Calculated properties

[r2SCAN+rVV10] OH-terminated α-cristobalite SiO2(101) (4.9 single silanols/nm²), etch step (*O)3SiF + H2O(g) → (*O)2SiF(OH) + *OH (H2O breaking the Si-O back bond), in-plane supercell area: 1.63 nm2 (remark: not checked against measurements): adsorption energy before reaction (negative if bound) = -0.69 eV, reaction energy (from the separated reactants to the product) = 0.41 eV, reaction energy (from the separated reactants to the product, at the best site found) = -0.19 eV
[RPBE on rescaled rev-vdW-DF2 geometries] atomic Cl on the Al-terminated θ-CuAl2(001) surface, 1.4 chlorine atoms per square nanometre, energetically most favourable site (remark: the same calculation in rev-vdW-DF2 missed its lab check on pure metals): adsorption energy (Cl taken from gaseous HCl minus ½ H2, negative if exothermic) = -1.29 eV
[harmonic transition-state theory on rev-vdW-DF2] (CH3)3CNH2_ads → (CH3)3CNH_ads + H_ads on silicon-terminated tetragonal MoSi2(112) (remark: this method missed its lab check on barriers): log10 of the forward rate constant in s⁻¹ (200 °C) = 4.3, log10 of the forward rate constant in s⁻¹ (300 °C) = 5.8, log10 of the forward rate constant in s⁻¹ (400 °C) = 6.9, log10 of the backward rate constant in s⁻¹ (300 °C, per site at unit coverages) = 1.2, log10 of the reaction probability per collision from the gas (300 °C) = -0.4
[r2SCAN+rVV10] single-atom Zr on a suspended graphene monolayer with a 21.8° misorientation tilt grain boundary built from pentagons and heptagons, relaxed adsorption geometry: Bader charge of Zr = 1.40 e, shortest Zr-C distance = 2.33 Å
[DFT (PBEsol)] Cu [Fm-3m, cubic], randomly distributed substitutional Si on Cu sites, defect-to-lattice-site ratio 5.8:100: typical distance from Si to the nearest Si = 3.32 Å, typical distance from Si to the nearest Cu = 2.47 Å, typical distance from Cu to the nearest Cu = 2.51 Å
[B3LYP-D4/C-PCM] HF2⁻-induced splitting of Ga(OH)2(H2O)-AsH2 (GaAs model cluster) at its Ga–As bond under aqueous conditions, explicit solvation by 3 further H2O, 1 mol dm⁻³ etchant, mechanism in which the metal first coordinates the new ligand (remark: this method missed its lab check; the metal has fewer neighbors than in many solids, so may react far more easily than its film; the metal may hold too few waters; ωB97M-V's barriers on metals are below measured ones): Gibbs energy rise at 25 °C (between the two points that set ωB97M-V's barrier) = 75.3 kJ/mol
[one-shot HSE06 on r2SCAN+rVV10 orbitals and geometries] a free-standing (101) film of 3 cation layers cut from monoclinic (P21/c) ZrO2, bare (remark: not checked against measurements; it may have no barrier to the lower form; only metastable): surface energy (mean of both faces) = 1.79 J/m2, energy relative to the bulk monoclinic (P21/c) phase = 1546.8 meV per cation
[r2SCAN-D4//PBE0-D3(BJ)] gas-phase reaction Rh(C2H4)2Cp → Rh(C2H4)2 + Cp (remark: not checked against measurements): reaction enthalpy at 298 K = 336.1 kJ/mol